DFT results

1. a-InGaZnO4 (cooling rate 270 K/ps), O atom (bonded to 2 In and 2 Zn; 2.96 Å from the defect) at interstitial H (charge +1; as a hydroxyl; nearest metals Zn at 2.4 Å, Zn at 2.5 Å, Zn at 2.6 Å, Ga at 2.6 Å and In at 2.6 Å): LAK on r²SCAN geometries (remark: such values missed their lab check; a learned potential made the glass) C_Q(¹⁷O) -2.05 MHz
2. In-Ga-Zn oxide (amorphous, 1:3:2 metal atomic ratio), O atom (bonded to 3 Ga and 1 Zn at 1.88 to 2.22 Å), no defects, quench #2: r²SCAN (remark: such values missed their lab check; a learned potential made the glass) C_Q(¹⁷O) -2.97 MHz, quadrupole asymmetry parameter η 0.46
3. amorphous In-Zn oxide (In:Zn = 1:3), O atom (bonded to 4 Zn at 1.91 to 2.04 Å), defect-free, quenched sample 1: LAK on r²SCAN geometries (remark: such values missed their lab check; a learned potential made the glass; the sign means little, as η is near 1) C_Q(¹⁷O) -1.97 MHz
4. non-crystalline Ga2O3, O atom (bonded to 3 Ga; 3.90 Å from the defect) at an O vacancy holding one H (charge +1; as H on metal; the missing O was bonded to 3 Ga; nearest metals Ga at 1.8 Å, Ga at 2.0 Å, Ga at 2.3 Å, Ga at 3.1 Å and Ga at 3.2 Å): LAK on r²SCAN geometries (remark: such values missed their lab check; a learned potential made the glass) C_Q(¹⁷O) 4.17 MHz
5. amorphous In-Ga-Zn oxide (In:Ga:Zn = 4:2:3), O atom (bonded to 1 In and 2 Ga at 1.85 to 2.19 Å), defect-free, quenched sample 5: r²SCAN (remark: such values missed their lab check; a learned potential made the glass) C_Q(¹⁷O) 4.77 MHz, quadrupole asymmetry parameter η 0.20
6. non-crystalline In2O3, O atom (bonded to 4 In at 2.16 to 2.25 Å), no defects, quench #3: r²SCAN with semicore states (remark: such values missed their lab check; a learned potential made the glass) C_Q(¹⁷O) -2.54 MHz
7. In-Ga-Zn oxide (amorphous, 2:1:2 metal atomic ratio), O atom (bonded to 2 In and 1 Ga; 3.51 Å from the defect) at interstitial H (charge +1; as a hydroxyl; nearest metals Ga at 2.3 Å, Ga at 2.5 Å, Zn at 2.7 Å, Ga at 3.3 Å and In at 3.3 Å): HSE06 on r²SCAN geometries (remark: such values missed their lab check; a learned potential made the glass; includes a lasting rearrangement of the glass) C_Q(¹⁷O) 5.27 MHz
8. In-Ga-Zn oxide (amorphous, 1:3:6 metal atomic ratio), O atom (bonded to 2 Ga and 1 Zn; 3.47 Å from the defect) at interstitial H (charge -1; as a hydroxyl; nearest metals Zn at 2.5 Å, Zn at 2.6 Å, Zn at 2.7 Å, Ga at 2.8 Å and Ga at 2.8 Å): LAK on r²SCAN geometries (remark: such values missed their lab check; a learned potential made the glass; metals trap two of the electrons, and in HSE06 such forms are almost never as stable as charge +1) C_Q(¹⁷O) 4.20 MHz
9. In-Ga-Zn oxide (amorphous, 2:1:1 metal atomic ratio), O atom (bonded to 1 Ga and 2 Zn; 3.35 Å from the defect) at an O vacancy (charge 0; the missing O was bonded to 3 In and 1 Zn; nearest metals Zn at 1.7 Å, In at 1.8 Å, In at 2.2 Å, In at 2.6 Å and Zn at 3.5 Å): HSE06 on r²SCAN geometries (remark: such values missed their lab check; a learned potential made the glass; the sign means little, as η is near 1) C_Q(¹⁷O) 4.00 MHz
10. amorphous In-Ga mixed oxide with a molar In-to-Ga ratio of 2:1, O atom (bonded to 4 In; 3.18 Å from the defect) at an O vacancy holding one H (charge -1; as H on metal; the missing O was bonded to 2 In and 1 Ga; nearest metals In at 1.4 Å, In at 1.9 Å, Ga at 2.2 Å, In at 3.4 Å and In at 3.4 Å): LAK on r²SCAN geometries (remark: such values missed their lab check; a learned potential made the glass; metals trap two of the electrons, and in HSE06 such forms are almost never as stable as charge +1) C_Q(¹⁷O) 1.67 MHz
11. In-Ga-Zn oxide (amorphous, 1:1:4 metal atomic ratio), O atom (bonded to 2 In and 2 Zn at 2.02 to 2.26 Å), no defects, quench #1: LAK on r²SCAN geometries (remark: such values missed their lab check; a learned potential made the glass) C_Q(¹⁷O) 3.96 MHz
12. amorphous In-Ga-Zn oxide (In:Ga:Zn = 3:1:1), O atom (bonded to 4 In; 3.53 Å from the defect) at interstitial H (charge +1; as a hydroxyl; nearest metals In at 2.6 Å, In at 2.7 Å, Zn at 2.9 Å, In at 2.9 Å and In at 3.1 Å): r²SCAN (remark: such values missed their lab check; a learned potential made the glass; the sign means little, as η is near 1) C_Q(¹⁷O) -2.46 MHz, quadrupole asymmetry parameter η 0.96
13. amorphous Ga-Zn mixed oxide with a molar Ga-to-Zn ratio of 1:5, O atom (bonded to 1 Ga and 2 Zn; to 4 Zn without the defect; 2.33 Å from the defect) at an O vacancy holding two H (charge +2; as one H on metal and a hydroxyl; the missing O was bonded to 2 Ga and 1 Zn; nearest metals Ga at 1.4 Å, Zn at 1.9 Å, Ga at 2.3 Å, Zn at 3.6 Å and Zn at 3.6 Å): LAK on r²SCAN geometries (remark: such values missed their lab check; a learned potential made the glass; includes a lasting rearrangement of the glass; the sign means little, as η is near 1) C_Q(¹⁷O) 4.77 MHz
14. amorphous Ga-Zn mixed oxide with a molar Ga-to-Zn ratio of 1:2, O atom (neighbours Ga at 1.85 Å (which has 4 O), Zn at 1.94 Å (4 O), Zn at 2.08 Å (4 O), Zn at 2.24 Å (4 O); 2.65 Å from the defect) at interstitial H (charge -1; as H on metal; nearest metals Zn at 1.6 Å, Zn at 1.7 Å, Zn at 2.9 Å, Ga at 3.0 Å and Zn at 3.2 Å): HSE06 on r²SCAN geometries (remark: such values missed their lab check; a learned potential made the glass; usually not the lowest form at this charge) C_Q(¹⁷O) -2.77 MHz, quadrupole asymmetry parameter η 0.59
15. In-Ga-Zn oxide (amorphous, 3:1:2 metal atomic ratio), O atom (bonded to 3 In and 1 Zn; 3.77 Å from the defect) at an O vacancy holding two H (charge +2; as one H on metal and a hydroxyl; the missing O was bonded to 2 In and 1 Ga; nearest metals Ga at 1.8 Å, In at 2.2 Å, In at 2.4 Å, Ga at 3.4 Å and Zn at 3.5 Å): HSE06 on r²SCAN geometries (remark: such values missed their lab check; a learned potential made the glass; the sign means little, as η is near 1) C_Q(¹⁷O) 3.04 MHz
16. amorphous In-Ga mixed oxide with a molar In-to-Ga ratio of 1:5, O atom (bonded to 2 In and 2 Ga; 2.68 Å from the defect) at an O vacancy holding one H (charge +1; as H on metal; the missing O was bonded to 1 In and 2 Ga; nearest metals Ga at 1.8 Å, In at 2.2 Å, Ga at 2.3 Å, Ga at 3.4 Å and Ga at 3.7 Å): r²SCAN (remark: such values missed their lab check; a learned potential made the glass) C_Q(¹⁷O) -3.24 MHz, quadrupole asymmetry parameter η 0.83
17. In-Ga-Zn oxide (amorphous, 2:2:1 metal atomic ratio), O atom (bonded to 2 In and 2 Ga at 1.90 to 2.33 Å), no defects, quench #1: r²SCAN with semicore states (remark: such values missed their lab check; a learned potential made the glass) C_Q(¹⁷O) -1.84 MHz
18. In-Ga-Zn oxide (amorphous, 1:4:1 metal atomic ratio), O atom (bonded to 3 Ga at 1.81 to 1.90 Å), no defects, quench #2: r²SCAN (remark: such values missed their lab check; a learned potential made the glass) C_Q(¹⁷O) 5.47 MHz, quadrupole asymmetry parameter η 0.31
19. In-Ga-Zn oxide (amorphous, 4:1:1 metal atomic ratio), O atom (bonded to 3 In and 1 Zn at 2.00 to 2.32 Å), no defects, quench #4: r²SCAN with semicore states (remark: such values missed their lab check; a learned potential made the glass) C_Q(¹⁷O) -2.74 MHz
20. In-Ga-Zn oxide (amorphous, 5:1:6 metal atomic ratio), O atom (bonded to 2 In and 2 Zn at 1.97 to 2.24 Å), no defects, quench #3: r²SCAN (remark: such values missed their lab check; a learned potential made the glass; the sign means little, as η is near 1) C_Q(¹⁷O) -2.12 MHz, quadrupole asymmetry parameter η 0.98
21. amorphous In-Ga mixed oxide with a molar In-to-Ga ratio of 3:1, O atom (bonded to 3 In at 2.01 to 2.11 Å), no defects, quench #2: LAK on r²SCAN geometries (remark: such values missed their lab check; a learned potential made the glass; the sign means little, as η is near 1) C_Q(¹⁷O) -4.18 MHz
22. In-Ga-Zn oxide (amorphous, 2:1:3 metal atomic ratio), O atom (bonded to 1 In and 2 Zn; to 2 In and 2 Zn without the defect; 3.11 Å from the defect) at an O vacancy holding two H (charge +2; as one H on metal and a hydroxyl; the missing O was bonded to 1 In and 3 Zn; nearest metals Zn at 1.7 Å, Zn at 2.2 Å, Zn at 2.2 Å, In at 2.5 Å and Zn at 3.0 Å): LAK on r²SCAN geometries (remark: such values missed their lab check; a learned potential made the glass) C_Q(¹⁷O) -3.46 MHz
23. In-Ga-Zn oxide (amorphous, 10:1:1 metal atomic ratio), O atom (bonded to 2 In and 1 Ga at 1.92 to 2.13 Å), no defects, quench #2: r²SCAN with semicore states (remark: such values missed their lab check; a learned potential made the glass) C_Q(¹⁷O) 4.90 MHz
24. In-Ga-Zn oxide (amorphous, 2:3:1 metal atomic ratio), O atom (bonded to 3 In; 3.10 Å from the defect) at interstitial H (charge -1; as H on metal; nearest metals Ga at 1.6 Å, In at 2.2 Å, Ga at 3.0 Å, Zn at 3.0 Å and Ga at 3.3 Å): LAK on r²SCAN geometries (remark: such values missed their lab check; a learned potential made the glass; usually not the lowest form at this charge; includes a lasting rearrangement of the glass) C_Q(¹⁷O) 5.80 MHz